Formula, Space group, System, Method, Remark, Result
perovskite PbTiO3, -, "(111) film at 0% biaxial strain, space group Cm, pseudocubic axes a ≤ b ≤ c", PBEsol on r2SCAN+rVV10 geometries, not checked against measurements, mean Born effective charge Z*aa of O -3.34 e; average Born dynamical charge of O along b -3.34 e; mean O Born charge Z* parallel to the c axis -3.02 e
"hydroxylated α-cristobalite SiO2(101) (single silanols, 4.9 OH/nm²)", -, "band of the torsion of SH bonded to Mo (mixed with the Mo-S stretch of SH bonded to Mo; one mode per cell) at the reacting site after the step O-MoOCl3* + H2S → O-MoOCl2(SH)* + HCl (earlier: MoOCl4 binds at O-H and loses Cl as HCl), 1.6 nm² cell", r2SCAN+rVV10, "not checked against measurements; the product may have lower forms; less sure, as it couples to atoms that were held", IIR per cell (E ⊥ surface) 0.7 km/mol
C, Fd-3m, "W on C's site, net spin 1 μB at charge +1 and 2 μB at charge 0", HISS, such values missed their lab check, "vertical emission energy for recombination of a conduction band electron with the defect in charge state +1 4.37 eV; vertical optical ionization energy, electron to the conduction band, initial charge state 0 4.51 eV; Eem for hole capture at q = 0 (vertical, if radiative) 1.50 eV; vertical valence-band-to-defect transition energy, initial charge +1 1.65 eV"
β-Ga2O3, C2/m, "substitutional P on the O site (P_O), on the O site with 3 Ga neighbours at a mean 1.91 Å, net spin 1 μB at charge 0 and 0 μB at charge -1", HSE06 + one-dimensional multiphonon theory, "one charge is never the lowest (negative U); depends on where the coupling is taken; such values missed their lab check badly, and real capture can be far faster", "electron capture cross section by direct multiphonon emission at room temperature for the defect in charge state 0 1.8e-15 cm²; electron capture cross section by direct multiphonon emission at 150 K for the defect in charge state 0 2.2e-15 cm²; electron capture cross section by direct multiphonon emission at 450 K for the defect in charge state 0 1.6e-15 cm²; electron trapping coefficient at room temperature via direct multiphonon emission, trap charge state 0 prior to capture 4.1e-08 cm³/s; Ea of the electron capture cross section around 300 K, defect initially in charge state 0 -0.01 eV"
H-terminated Si(100)-(2×1) with one H per dimer atom, -, "reaction Si-H* + SiH2(NEt2)2 → Si-NEt2* + SiH3(NEt2) (ligand's swap with surface hydrogen), 1.18 nm² cell", transition-state theory on r2SCAN+rVV10, not checked against measurements; a higher saddle may lie on the way; a lower path may exist; crowded by its periodic images, log10 of the first-order rate constant in s⁻¹ for barrier crossing from the adsorbed state at 100 °C -4.8; log10 of the first-order rate constant in s⁻¹ for barrier crossing from the adsorbed state at 200 °C -1.3; log10 of the first-order rate constant in s⁻¹ for barrier crossing from the adsorbed state at 300 °C 1.0; log10 of the first-order rate constant in s⁻¹ for barrier crossing from the adsorbed state at 400 °C 2.7
amorphous In-Ga-Zn oxide (In:Ga:Zn = 3:1:1), -, "O atom (neighbours Zn at 1.86 Å (which has 3 O), Zn at 1.93 Å (4 O), Zn at 1.94 Å (4 O); 3.38 Å from the defect) at an O vacancy with one H 3.9 Å away (charge -1; as H on metal; the missing O was bonded to 2 In and 1 Zn; the metals nearest to the vacant site are Ga at 1.1 Å, Zn at 1.8 Å, Zn at 2.0 Å, In at 3.3 Å and Zn at 3.4 Å)", r2SCAN meta-GGA, "such values missed their lab check; a learned potential made the glass; it may ionize in a larger cell; metals trap two of the electrons, and in HSE06 such forms are almost never as stable as charge +1", NQCC C_Q for ¹⁷O 3.75 MHz; ηQ 0.32
F_i point defect near the interface of a-HfO2 on a-InGaZn4O7, -, "0.4 Å into the amorphous InGaZn4O7 from interface 2, bonded to 2 Hf at charge +1, bonded to 1 Hf at charge -1, Fermi level at the VBM of amorphous InGaZn4O7, against F2 molecules", HSE06 hybrid DFT, one site in one model; includes a wider rearrangement of the stack; the defect moves or rebonds away from this site; not checked against measurements, "formation energy, charge state +1 -3.10 eV"
α-quartz GeO2, P3121, "N on O's site next to interstitial H, charge +1, spin 1/2, about C1 symmetry, nucleus: Ge with 3 O at 1.71 to 1.73 Å and 1 N at 1.91 Å, 1.91 Å from the atom with the most spin, mean of 2 alike", HSE06 hybrid DFT, the isotropic part lacks core polarization, ⁷³Ge isotropic HF parameter a 13.0 MHz; ⁷³Ge axial hyperfine parameter b (defined by A∥ = a + 2b) 0.61 MHz
amorphous In-Ga oxide (In:Ga = 1:5), -, "Ga atom (bonded to 4 O; 3.61 Å from the defect) at an O vacancy with one H 2.2 Å away (charge -1; as H on metal; the missing O was bonded to 3 Ga; the metals nearest to the vacant site are Ga at 1.5 Å, Ga at 1.6 Å, Ga at 2.2 Å, In at 3.2 Å and Ga at 3.4 Å)", r2SCAN meta-GGA, "not checked against measurements; a learned potential made the glass; metals trap two of the electrons, and in HSE06 such forms are almost never as stable as charge +1; without the cell's charged background, about 0.2 eV higher per unit of positive charge; with the core hole its sign may differ", "Ga 1s binding energy shift without final-state effects, relative to the Ga average in the defect-free film -0.62 eV; initial-state Ga 1s core-level shift (CLS) from the same atom's binding energy in the pristine structure -0.15 eV"
reaction Rh(CH2CHCHCH2)(Cp)* → Rh(cyclo[CCHCHCHCH])(CH2CHCHCH2)* + H* on Rh(111) precovered with 7.6 CO per nm², -, 1.57 nm² cell, rev-vdW-DF2, "this method missed its lab check on clean surfaces' barriers; an adsorbate's ring lies on the surface, and has nearly left its metal; the barrier may be too low, as DFT didn't follow the whole path", activation barrier relative to the adsorbed reactant 0.76 eV
the gas-phase ligand exchange Pt(CH3)3Cp + GeH4 → PtH(CH3)2Cp + GeH3CH3, -, -, transition-state theory with Eckart tunneling on PW6B95-D3(BJ)//ωB97X-D3(BJ), "not checked against measurements; part of the path wasn't followed, so the barrier may be higher", "log10 k at 100 °C (high-pressure limit, k in cm³ molecule⁻¹ s⁻¹) -36.1; log10 k at 200 °C (high-pressure limit, k in cm³ molecule⁻¹ s⁻¹) -31.4; log10 k at 300 °C (high-pressure limit, k in cm³ molecule⁻¹ s⁻¹) -28.4; log10 k at 400 °C (high-pressure limit, k in cm³ molecule⁻¹ s⁻¹) -26.2"
amorphous oxide of In and Ga in the atomic ratio 1:1, -, "Ga atom (bonded to 4 O; 3.04 Å from the defect) at an O vacancy holding one H (charge -1; as H on metal; the missing O was bonded to 1 In and 3 Ga; nearest metals In at 1.5 Å, Ga at 1.7 Å, Ga at 2.1 Å, Ga at 2.7 Å and Ga at 3.0 Å)", r2SCAN meta-GGA, "such values missed their lab check; a learned potential made the glass; metals trap two of the electrons, and in HSE06 such forms are almost never as stable as charge +1; includes a lasting rearrangement of the glass", ⁷¹Ga C_Q 14.5 MHz; ηQ 0.85
Ir, Fm-3m, "O-S pair (O off-centre on a vacant Ir site and S off-centre on a vacant Ir site), 108-site supercell, 2.82 Å apart, on lattice sites 2.72 Å apart, sharing no host neighbours, O beside 3 Ir, S beside 4 Ir", r2SCAN meta-GGA, this method missed its lab check on indium's pairs in Cu and Ag; may include binding to the vacancies beside the guests, binding energy Eb (positive values indicate an attractive interaction) 0.960 eV
Al(CH3)2Cl adsorbed on Br-precovered (8.6 nm⁻²) Al-terminated Al3Ti(110), -, 1.4 nm² cell, optB88-vdW//rev-vdW-DF2, the same calculation in rev-vdW-DF2 missed its lab check on clean surfaces; the surface itself rearranges; the layer rearranges into a lower form than its reference; an adsorbate has partly split; an adsorbed state may be short-lived; may include a further rebuilding of the surface; it binds differently on the clean surface, "E_ads − E_ads(clean surface), positive if weaker 0.63 eV"
substitutional Y on the Cu site in amorphous Cu50Zr50, -, mean over sites, r2SCAN meta-GGA, not checked against measurements; a learned potential made the glass, substitution energy relative to bulk Y and bulk Cu 1.56 eV
HfSiO4, I4_1/amd, "La-F pair (La_Hf–F_O), charge -1, spin 1/2, about Cs symmetry, nucleus: F with 1 Si at 1.85 Å, 1 Hf at 2.37 Å and 1 La at 2.42 Å, part of the defect, 1.85 Å from the atom with the most spin", PBEsol on HSE06 geometries, this charge is never the stable one; in a test radical the isotropic part was over 25% off the all-electron value, isotropic ¹⁹F hyperfine coupling constant -3.81 MHz; axial component b of the fluorine-19 hyperfine interaction (A∥ = a_iso + 2b) 1.87 MHz
gaseous CoCp(C4H6), -, name: (butadiene)(cyclopentadienyl)cobalt, binary-encounter-Bethe (BEB) theory on G0W0 levels//ωB97X-D3(BJ), not checked against measurements, 50 eV total electron ionisation (EI) cross-section 24.9 Å²; 70 eV total electron ionisation (EI) cross-section 26.7 Å²; 100 eV total electron ionisation (EI) cross-section 26.4 Å²; 200 eV total electron ionisation (EI) cross-section 21.8 Å²; 500 eV total electron ionisation (EI) cross-section 13.3 Å²; 1000 eV total electron ionisation (EI) cross-section 8.22 Å²
amorphous Ga-Zn oxide (Ga:Zn = 1:2), -, "O atom (of a hydroxyl; neighbours Zn at 2.06 Å (which has 4 O), Zn at 2.21 Å (4 O), Zn at 2.30 Å (5 O); H at 0.973 Å; 0.97 Å from the defect) at interstitial H (charge +1; as a hydroxyl; nearest metals Zn at 2.5 Å, Zn at 2.5 Å, Zn at 2.7 Å, Zn at 2.9 Å and Zn at 3.2 Å)", LAK with a full core hole on r2SCAN geometries, such values missed their lab check; a learned potential made the glass; includes a lasting rearrangement of the glass, "defect-induced shift of the same atom's O K-edge onset 1.59 eV; O K-edge XANES centroid shift (same atom, with defect minus without) 0.50 eV"
amorphous In-Zn oxide (In:Zn = 1:2), -, "Zn atom (with a share of the trapped electrons; neighbours O at 1.90, 2.03 and 2.09 Å; nearest metal Zn at 2.43 Å; 2.95 Å from the defect) at interstitial H (charge -1; as a hydroxyl; nearest metals Zn at 2.5 Å, Zn at 2.5 Å, In at 2.7 Å, In at 2.9 Å and Zn at 3.0 Å)", LAK ΔSCF on r2SCAN geometries, "not checked against measurements; a learned potential made the glass; it may ionize in a larger cell; metals trap two of the electrons, and in HSE06 such forms are almost never as stable as charge +1; includes a lasting rearrangement of the glass; without the cell's charged background, about 0.2 eV higher per unit of positive charge", "EB(Zn 2p) − ⟨EB(Zn 2p, defect-free film)⟩ -0.08 eV"
adsorbed MoO2Br2 on Mo(321) with preadsorbed Si at 5.4 atoms/nm², -, 1.11 nm² cell, rev-vdW-DF2, it may split as it lands, shortest bond from adsorbate Mo to surface Mo 2.55 Å; smallest bond length between Mo of the adsorbate and Si of the surface 2.90 Å; smallest bond length between Br of the adsorbate and Mo of the surface 2.67 Å; smallest bond length between O of the adsorbate and Si of the surface 1.68 Å; smallest bond length between O of the adsorbate and Mo of the surface 2.18 Å; longest Mo-Br bond length in the adsorbate 2.67 Å
isolated Co adatom on 2 ML of pseudomorphic Ni on Cu(111), -, -, transition-state theory on PBEsol, "not checked against measurements; the added element's arrangement is assumed; only a scale, as the barrier is under 3 kT", per-path rate constant for hopping in the lowest-barrier direction at 250 °C 1.7e+11 s⁻¹; per-path rate constant for hopping in the lowest-barrier direction at 400 °C 3.3e+11 s⁻¹
Y2Si2O7 (amorphous), -, "reaction Si-O + HF → Si-F + H-O of one molecule with one Si-O bond, at one 1.64 Å bond picked as typical, with the attacked Si bonded to 4 O, and the leaving O to 2 Si at an angle of 134° to the bond", PBE0-D3(BJ) on r2SCAN+rVV10 geometries, the same calculation in r2SCAN+rVV10 missed its lab check on reaction energies; a learned potential made the glass; the search is unsure in glasses with a metal, reaction energy relative to the gas-phase molecule and the pristine glass (negative = exothermic) 0.64 eV
Mo3Si, Pm-3n, "unsupported nanowire of diameter 0.96 nm with its axis along [100], made, 24 atoms per repeat, as Mo18Si6", RPBE on rescaled r2SCAN geometries, not checked against measurements, per-atom excess energy E_exc vs. bulk (0 K) 1.031 eV atom⁻¹; surface excess energy based on nominal area at 0 K 2.66 J m-2
"amorphous multicomponent oxide with In, Ga and Zn cations in a mole ratio of 1:1:4", -, metal with a share of the trapped electrons at an O vacancy holding one H (charge -1; with two electrons trapped on metals), HSE06 on r2SCAN geometries, such values missed their lab check; a learned potential made the glass; some sites may ionize in a larger cell; some sites include a lasting rearrangement of the glass; most sites are probably less stable than at charge +1, average absolute value of e²qQ/h (C_Q) for ⁷¹Ga at 7 such sites occupied by gallium 23.2 MHz; absolute ⁷¹Ga C_Q (lowest of 7 sites where that metal is Ga) 18.1 MHz; absolute ⁷¹Ga C_Q (highest of 7 sites where that metal is Ga) 31.0 MHz; standard deviation (1σ) of the magnitude of the ⁷¹Ga quadrupolar coupling constant C_Q over 7 sites where that atom is Ga 4.7 MHz
amorphous In-Ga-Zn oxide (In:Ga:Zn = 1:3:2), -, "In atom (with a share of the trapped electrons; neighbours O at 2.06, 2.24 and 2.30 Å; nearest metal In at 2.91 Å; 1.34 Å from the defect) at an O vacancy (charge 0; the missing O was bonded to 2 In and 1 Ga; nearest metals In at 1.3 Å, In at 1.8 Å, Ga at 2.9 Å, Zn at 3.3 Å and Zn at 3.5 Å)", r2SCAN meta-GGA, a learned potential made the glass, change in s-orbital occupation in the atomic sphere relative to the same atom in the defect-free structure 0.17
cubic Y2O3, -, "Hf-Ca pair (Hf_Y–Ca_Y), charge -1, spin 1/2, on the Y site with 6 O at a mean 2.28 Å and the Y site with 6 O at a mean 2.28 Å, about C1 symmetry, nucleus: O with 4 Y at 2.21 to 2.28 Å, 4.16 Å from the atom with the most spin", PBEsol on HSE06 geometries, -, ¹⁷O A_iso -12.4 MHz; anisotropic part b of the ¹⁷O hyperfine interaction (A∥ = a_iso + 2b) -2.68 MHz; e²qQ/h for ¹⁷O -0.84 MHz; Voronoi spin population of the atom 0.056 electrons
gaseous Zr(CH2tBu)Cl3, -, name: trichloro(neopentyl)zirconium, binary-encounter-Bethe (BEB) theory on G0W0 levels//ωB97X-D3(BJ), not checked against measurements, ionization rate constant Kiz for Maxwellian electrons at Te = 2 eV 5.1e-16 m³/s; ionization rate constant Kiz for Maxwellian electrons at Te = 3 eV 5e-15 m³/s; ionization rate constant Kiz for Maxwellian electrons at Te = 5 eV 3.7e-14 m³/s; ionization rate constant Kiz for Maxwellian electrons at Te = 10 eV 2e-13 m³/s
"thermal ALD of Ti5Si3 on Si/Ti-terminated Ti5Si3(0001) using TiI4, SiH4 and H2 in sequence", -, "doses: 10 Pa for 2 s then 100 Pa for 10 s then 100 Pa for 10 s, with 5 s purges", a mean-field microkinetic model on r2SCAN+rVV10//rev-vdW-DF2 (worse than guessing on published processes), "this model missed its lab check; no growth of Ti5Si3, with solid TiH2 favoured; that may be false, as this functional puts deposition too far uphill", net growth per cycle of silicon at a deposition temperature of 100 °C 0.00 atoms/nm²; net growth per cycle of titanium at a deposition temperature of 100 °C 0.00 atoms/nm²
hydroxyl-terminated monoclinic HfO2(-111) with 2.3 terminal and 2.3 bridged OH per nm², -, "band of the antisymmetric Hf-O stretch of O bonded to three Hf and Si (one mode per cell) at the reacting site after the step O-H* + SiH3(NSi2H6) → O-SiH3* + disilazane, 1.3 nm² cell", rev-vdW-DF2, "not checked against measurements; the product may have lower forms; less sure, as it couples to atoms that were held", IIR per cell (E ⊥ surface) 1.2 km/mol
gas-phase reaction of NiCl2 with GeH4 giving the oxidative-addition product NiH(GeH3)Cl2, -, -, PBE0-D3(BJ)//ωB97X-D3(BJ), "the same calculation in ωB97M-V missed its lab check on transition metals' reaction enthalpies; spin-contaminated; a species has a lower, rearranged form", ΔHr(T = 298 K) 137.1 kJ/mol
HfZrO4, Pc, "Al on Hf's site next to Ti on Hf's site, polar orthorhombic phase, Hf and Zr in alternate (001) planes, charge -2, spin 1/2, about C1 symmetry, nucleus: Hf with 7 O at 2.01 to 2.32 Å, 3.77 Å from the atom with the most spin", DD-PBE0 on HSE06 geometries, -, Voronoi spin population of the atom 0.002 electrons
CH4 adsorbed on Cl-precovered (3.9 nm⁻²) Si-terminated NbSi2(10-12), -, 1.53 nm² cell, rev-vdW-DF2, this method missed its lab check on clean surfaces, "E_ads (negative if bound) -0.16 eV; E_ads − E_ads(clean surface), positive if weaker -0.02 eV"